Calculated properties

Crystal, Symmetry, System, Theory, Remark, Result
Si(110) with an overlayer of SiO2, -, O atom (bonded to 3 Si at 1.77 to 1.81 Å; 1.8 Å from the defect's centre; 3.7 Å into the amorphous SiO2 from the interface) at a Si dangling bond (backed by three O) (charge +1; 4.0 Å into the amorphous SiO2 from the interface) in a stack, r2SCAN ΔSCF on HSE06 geometries, atoms' shifts narrowly missed their lab check; one small model of the interface; atoms move off their sites, O 1s chemical shift relative to the same atom in the absence of the defect 2.78 eV
Al2O3 film on the GaN(0001) substrate, -, O atom (bonded to 4 Al at 1.86 to 2.07 Å; 2.8 Å from the defect's centre; 3.8 Å into the amorphous Al2O3 from the interface at the N face (000-1) of GaN) at interstitial H (charge -1; 5.0 Å into the amorphous Al2O3 from the interface at the N face (000-1) of GaN) in a stack, r2SCAN ΔSCF on HSE06 geometries, atoms' shifts narrowly missed their lab check; one small model of the interface; the glass has partly ordered, O 1s binding energy shift relative to the average inside the defect-free amorphous Al2O3 -0.85 eV
amorphous In-Ga oxide (In:Ga = 3:1), -, "O atom (neighbours In at 2.15 Å (which has 5 O), In at 2.16 Å (5 O), In at 2.30 Å (6 O), In at 2.33 Å (6 O); 1.95 Å from the defect) at an O vacancy (charge +2; the missing O was bonded to 4 In; nearest metals In at 2.0 Å, In at 2.2 Å, In at 2.3 Å, In at 3.0 Å and Ga at 3.2 Å)", LAK ΔSCF on r2SCAN geometries, "not checked against measurements; a learned potential made the glass; without the cell's charged background, about 0.2 eV higher per unit of positive charge", "EB(O 1s) − ⟨EB(O 1s, defect-free film)⟩ 0.32 eV"
adsorbate-free (111) surface of CoSi2 with Si/Co/Si as its top three atomic layers, -, "O atom (bonded to 3 Si of the surface) of reacted O3 (split into 2 × O (on Si) and O (on Co and Si)), surface concentration Γ = 0.91 nm⁻²", PBEsol ΔSCF on r2SCAN+rVV10 geometries, not checked against measurements; other products may be lower, "core-level O 1s binding-energy shift (relative to O bonded to 2 O in gaseous O3, after adding the adsorbate-free surface's work function) -10.60 eV"
amorphous Ga2O3, -, "O atom (neighbours Ga at 1.87 Å (which has 4 O), Ga at 1.91 Å (4 O), Ga at 1.93 Å (5 O); 2.3 Å from the defect) at an O vacancy (charge +2; the missing O was bonded to 3 Ga; nearest metals Ga at 2.0 Å, Ga at 2.1 Å, Ga at 2.7 Å, Ga at 3.0 Å and Ga at 3.0 Å)", LAK ΔSCF on r2SCAN geometries, "not checked against measurements; a learned potential made the glass; without the cell's charged background, about 0.2 eV higher per unit of positive charge", "EB(O 1s) − ⟨EB(O 1s, defect-free film)⟩ 0.72 eV"
"amorphous multicomponent oxide with In, Ga and Zn cations in a mole ratio of 3:1:2", -, "O atom (neighbours Ga at 1.90 Å (which has 5 O), Zn at 1.91 Å (5 O), In at 2.08 Å (5 O); 2.57 Å from the defect) at an O vacancy (charge +2; the missing O was bonded to 3 In and 1 Zn; nearest metals In at 2.4 Å, In at 2.5 Å, In at 2.6 Å, Zn at 2.8 Å and In at 3.5 Å)", r2SCAN ΔSCF, "not checked against measurements; a learned potential made the glass; without the cell's charged background, about 0.2 eV higher per unit of positive charge", "EB(O 1s) − ⟨EB(O 1s, defect-free film)⟩ 0.03 eV"
"amorphous multicomponent oxide with In, Ga and Zn cations in a mole ratio of 1:3:2", -, "O atom (neighbours Ga at 1.85 Å (which has 4 O), Ga at 1.88 Å (4 O), In at 2.12 Å (5 O); 2.57 Å from the defect) at an O vacancy (charge 0; the missing O was bonded to 1 In, 1 Ga and 1 Zn; nearest metals Zn at 1.5 Å, Ga at 1.6 Å, In at 2.5 Å, Ga at 3.1 Å and Ga at 3.1 Å)", LAK ΔSCF on r2SCAN geometries, not checked against measurements; a learned potential made the glass, "EB(O 1s) − ⟨EB(O 1s, defect-free film)⟩ 0.62 eV"
non-crystalline HfO2 layer over a non-crystalline Al2O3 underlayer, -, O atom (bonded to 2 Hf at 1.91 to 1.98 Å with an angle of 155°; 3.1 Å into the amorphous HfO2 from the interface) in a stack, HSE06 ΔSCF, atoms' shifts narrowly missed their lab check; one small model of the interface, O 1s binding energy shift relative to the average inside the amorphous HfO2 -0.61 eV
unfunctionalized (0001) face of hexagonal La2O3, -, "O atom (in ClMoO2; bonded to Mo, and to La of the surface; one of 2 alike) of the adsorbed product of the step MoO2Cl2 → MoO2Cl* + Cl*, surface concentration Γ = 0.83 nm⁻²", HSE06 ΔSCF on r2SCAN+rVV10 geometries, "not checked against measurements; the product may have lower forms; a little less sure, as it converged slowly", O 1s binding energy minus that of O bonded to Mo in gaseous MoO2Cl2 -4.10 eV
α-quartz SiO2, -, "point defect Zn_Si, charge -2, atom: O with 1 Si at 1.56 Å and 1 Zn at 1.92 Å, 1.9 Å from the defect", HSE06 ΔSCF on r2SCAN geometries, such values missed their lab check, ΔEB(O 1s) relative to the perfect crystal -4.31 eV
Ru(0001)/a-SiO2/Ru(0001) stack with 1.1 extra O atoms per nm², -, O atom (bonded to 2 Si at 1.60 to 1.62 Å with an angle of 157°; 3.8 Å into the amorphous SiO2 from the electrode's outer plane) in a stack, PBEsol ΔSCF on r2SCAN geometries, atoms' shifts narrowly missed their lab check; one small model of the interface; the shift's zero is unsure by a few tenths of an eV, "core-level shift (CLS) of O 1s from its mean binding energy in amorphous SiO2 between 3 and 5.5 Å from the metal -0.09 eV; O 1s BE shift excluding final-state screening, referenced to the mean line of the amorphous SiO2 region 3 to 5.5 Å from the metal -0.20 eV; final-state screening component of the O 1s XPS shift relative to the mean line 3–5.5 Å into the amorphous SiO2 from the metal 0.11 eV"
m-HfO2, -, "point defect Cu_i, charge +3, atom: O with 1 Cu at 1.83 Å and 3 Hf at 2.18 to 2.24 Å, 1.8 Å from the defect", r2SCAN ΔSCF, "such values missed their lab check; less sure, as charge may have moved towards the hole", O 1s core-level shift relative to the same site in the perfect crystal 1.52 eV; O 1s core-level binding energy shift relative to the average over O sites in the perfect crystal 1.28 eV; ΔEB(O 1s) due to final-state effects (vs. the same site in the pristine host) -0.54 eV
HfO2/nitrided-SiO2 gate stack on Si(001), -, O atom (bonded to 2 Si at 1.61 to 1.64 Å with an angle of 129°; 3.1 Å into the amorphous SiO2 from the Si/SiO2 interface at the channel's lower face) in a stack, PBEsol ΔSCF on HSE06 geometries, atoms' shifts narrowly missed their lab check; one small model of the interface, O 1s XPS chemical shift referenced to the mean line in the interior of the amorphous SiO2 above the channel 0.16 eV; initial-state part of ΔEB(O 1s) w.r.t. the mean EB of interior sites in the amorphous SiO2 atop the channel 0.02 eV; final-state contribution to the O 1s core-level shift relative to the mean line inside the amorphous SiO2 on the upper face of the channel 0.14 eV
SiO2/strained-Si0.5Ge0.5(001) (in-plane lattice constant of Si), -, O atom (bonded to 1 H at 0.96 Å and 1 Si at 1.61 Å with an angle of 121°; 5.3 Å into the amorphous SiO2 from the interface) in a stack, HSE06 ΔSCF, atoms' shifts narrowly missed their lab check; one small model of the interface; the alloy is an ordered stand-in, O 1s binding energy shift relative to the average inside the amorphous SiO2 -0.17 eV
Si2N2O, Cmc21, "O on N's site next to interstitial H, charge 0, atom: O with 2 Si at 1.63 Å, part of the defect", HSE06 ΔSCF on r2SCAN geometries, such values missed their lab check, ΔEB(O 1s) relative to the perfect crystal 0.26 eV
hydroxylated monoclinic ZrO2(-111) surface (4.5 bridging OH/nm²), -, "O atom (bonded to H and C, and to Zr of the surface; donating an H bond to O) of intact adsorbed iPrOH, surface concentration Γ = 0.75 nm⁻²", HSE06 ΔSCF on r2SCAN+rVV10 geometries, not checked against measurements; a bond of the surface opens, core-level O 1s binding-energy shift (relative to O bonded to H and C in gaseous iPrOH) -1.45 eV
"amorphous multicomponent oxide with In, Ga and Zn cations in a mole ratio of 10:1:1", -, "O atom (neighbours In at 2.11 Å (which has 5 O), In at 2.12 Å (6 O), In at 2.14 Å (6 O); 2.59 Å from the defect) at interstitial H (charge -1; as H on metal; nearest metals Zn at 1.8 Å, In at 2.0 Å, In at 2.1 Å, Zn at 3.2 Å and In at 3.3 Å)", HSE06 ΔSCF on r2SCAN geometries, "not checked against measurements; a learned potential made the glass; usually not the lowest form at this charge; without the cell's charged background, about 0.2 eV higher per unit of positive charge", "EB(O 1s) − ⟨EB(O 1s, defect-free film)⟩ -0.78 eV"
non-crystalline InGaZnO4 formed by cooling at 270 kelvin per picosecond, -, "O atom (neighbours Ga at 1.83 Å (which has 4 O), Ga at 1.86 Å (3 O), Zn at 1.97 Å (4 O); 3.02 Å from the defect) at an O vacancy (charge 0; the missing O was bonded to 1 In, 1 Ga and 1 Zn; nearest metals Zn at 1.3 Å, Ga at 2.0 Å, In at 2.4 Å, Ga at 3.2 Å and Ga at 3.5 Å)", r2SCAN ΔSCF, not checked against measurements; a learned potential made the glass, "EB(O 1s) − ⟨EB(O 1s, defect-free film)⟩ 0.44 eV"
"Si(100)-(2×1), with one H on each dimer atom", -, "O atom (in COS; bonded to C) of reacted COS (inserted into a surface Si-Si bond), coverage 0.85 per nm²", PBEsol ΔSCF on r2SCAN+rVV10 geometries, "not checked against measurements; other products may be lower; less sure, as electrons probably drifted into a level that the hole pulls down", O 1s binding energy minus that of O bonded to C in gaseous COS -4.64 eV
monoclinic HfO2(001) slab supported on non-crystalline SiO2, -, O atom (bonded to 2 Si at 1.63 Å with an angle of 135°; 4.0 Å from the defect's centre; 4.5 Å into the amorphous SiO2 from the interface) at interstitial H (charge +1; 6.7 Å into the amorphous SiO2 from the interface) in a stack, HSE06 ΔSCF, atoms' shifts narrowly missed their lab check; one small model of the interface; includes this model's interface dipole, O 1s CLS vs. the average BE in the defect-free m-HfO2 interior 2.73 eV
alpha-Al2O3, -, "point defect Be_Al, charge -1, atom: O with 3 Al at 1.78 to 1.87 Å, 2.5 Å from the defect", PBEsol ΔSCF on r2SCAN geometries, such values missed their lab check, ΔEB(O 1s) relative to the perfect crystal -1.24 eV
slab of GaN with SiO2-covered polar faces, -, "O atom (bonded to 1 H at 0.98 Å, 1 Si at 1.68 Å and 1 Ga at 1.92 Å; bonded to the added H; 2.9 Å into the amorphous SiO2 from the interface at the N face (000-1) of GaN) at interstitial H (charge +1; 3.6 Å into the amorphous SiO2 from the interface at the N face (000-1) of GaN) in a stack", PBEsol ΔSCF on HSE06 geometries, atoms' shifts narrowly missed their lab check; one small model of the interface, "O 1s binding energy shift relative to the average inside the defect-free amorphous SiO2 1.80 eV; initial-state term of the O 1s XPS chemical shift, measured from the mean peak position within the amorphous SiO2 layer of the model without the defect 2.13 eV; O 1s CLS, screening part (ref. mean line inside defect-free a-SiO2) -0.33 eV"
wurtzite ZnO, -, "point defect In_Zn, charge +1, atom: O with 3 Zn at 2.00 to 2.02 Å and 1 In at 2.06 Å, 2.1 Å from the defect", HSE06 ΔSCF on r2SCAN geometries, such values missed their lab check, ΔEB(O 1s) relative to the perfect crystal 0.86 eV
a-InZnO (In:Zn = 1:1), -, "O atom (neighbours In at 2.09 Å (which has 6 O), In at 2.14 Å (6 O), In at 2.23 Å (5 O); 2.82 Å from the defect) at interstitial H (charge -1; as H on metal; nearest metals Zn at 1.7 Å, In at 1.9 Å, Zn at 2.5 Å, Zn at 3.2 Å and In at 3.3 Å)", r2SCAN ΔSCF, "not checked against measurements; a learned potential made the glass; usually not the lowest form at this charge; without the cell's charged background, about 0.2 eV higher per unit of positive charge", "EB(O 1s) − ⟨EB(O 1s, defect-free film)⟩ -0.80 eV"
"amorphous multicomponent oxide with In, Ga and Zn cations in a mole ratio of 2:1:1", -, "O atom (neighbours Zn at 1.95 Å (which has 4 O), Zn at 2.01 Å (4 O), In at 2.04 Å (4 O), Zn at 2.34 Å (5 O); 3.06 Å from the defect) at an O vacancy (charge 0; the missing O was bonded to 3 In and 1 Zn; nearest metals Zn at 1.7 Å, In at 2.1 Å, In at 2.1 Å, In at 2.6 Å and In at 3.5 Å)", HSE06 ΔSCF on r2SCAN geometries, not checked against measurements; a learned potential made the glass, "EB(O 1s) − ⟨EB(O 1s, defect-free film)⟩ -0.08 eV"
non-crystalline La2O3 layer over a non-crystalline SiO2 underlayer, -, O atom (bonded to 2 Si at 1.62 to 1.64 Å with an angle of 124°; 6.2 Å into the amorphous SiO2 from the interface) in a stack, PBEsol ΔSCF on HSE06 geometries, atoms' shifts narrowly missed their lab check; one small model of the interface; includes this model's interface dipole, "O 1s binding energy shift relative to the average inside the amorphous La2O3 3.84 eV; O 1s binding energy shift without final-state screening, measured from the average line inside the amorphous La2O3 1.72 eV; O 1s final-state shift vs. the mean BE inside the a-La2O3 layer 2.12 eV"
Al2SiO5 film on the GaN(0001) substrate, -, O atom (bonded to 1 Si at 1.67 Å and 2 Al at 1.79 to 2.00 Å; 3.0 Å into the amorphous Al2SiO5 from the interface at the N face (000-1) of GaN) in a stack, r2SCAN ΔSCF on HSE06 geometries, atoms' shifts narrowly missed their lab check; one small model of the interface, O 1s binding energy shift relative to the average inside the amorphous Al2SiO5 0.06 eV
amorphous In-Ga-Zn oxide (In:Ga:Zn = 2:2:1), -, "O atom (of a hydroxyl; neighbours Ga at 1.88 Å (which has 4 O), In at 2.13 Å (5 O); H at 0.972 Å; 0.97 Å from the defect) at interstitial H (charge -1; as a hydroxyl; nearest metals Ga at 2.3 Å, In at 2.7 Å, Ga at 2.9 Å, In at 2.9 Å and Ga at 2.9 Å)", r2SCAN ΔSCF, "a learned potential made the glass; metals trap two of the electrons, and in HSE06 such forms are almost never as stable as charge +1; without the cell's charged background, about 0.2 eV higher per unit of positive charge", "EB(O 1s) − ⟨EB(O 1s, defect-free film)⟩ 2.15 eV"
pristine MgO(100), -, "O atom (bonded to C, and to Mg of the surface; one of 2 alike) of intact adsorbed CO2, surface concentration Γ = 0.71 nm⁻²", r2SCAN ΔSCF on r2SCAN+rVV10 geometries, not checked against measurements, O 1s binding energy minus that of O bonded to C in gaseous CO2 -5.32 eV; initial-state component of the O 1s binding energy shift with respect to O bound to C in gaseous CO2 -3.27 eV; core-hole screening part of the O 1s CLS relative to O bonded to C in an isolated CO2 molecule -2.05 eV
(111) surface of TiN with a full oxygen overlayer where the next nitrogen layer would lie and hydrogen on every third oxygen atom, -, "O atom (bonded to H and C; accepting an H bond from O, donating an H bond to O) of intact adsorbed hexafluoroacetylacetone (enol), surface concentration Γ = 1.08 nm⁻²", PBEsol ΔSCF on r2SCAN+rVV10 geometries, not checked against measurements; an idealized termination; a bond of the surface opens, "core-level O 1s binding-energy shift (relative to O bonded to H and C in gaseous Hhfac, after adding the adsorbate-free surface's work function) -3.34 eV"
pristine Rh(111), -, "O atom (bonded to Ru) of intact adsorbed RuO4, surface concentration Γ = 1.01 nm⁻²", PBEsol ΔSCF on r2SCAN+rVV10 geometries, "not checked against measurements; partly dissociated, with a bond stretched by over 18%; at best metastable, as a reacted form is lower", O 1s XPS chemical shift referenced to O bonded to Ru in the free RuO4 molecule after addition of the adsorbate-free surface's work function -4.43 eV
amorphous In-Ga-Zn oxide (In:Ga:Zn = 1:1:2), -, "O atom (neighbours Ga at 1.84 Å (which has 4 O), Zn at 2.06 Å (5 O), Zn at 2.08 Å (5 O), Zn at 2.15 Å (4 O)), defect-free, quenched sample 3", HSE06 ΔSCF on r2SCAN geometries, not checked against measurements; a learned potential made the glass, "EB(O 1s) − ⟨EB(O 1s, defect-free film)⟩ 0.05 eV"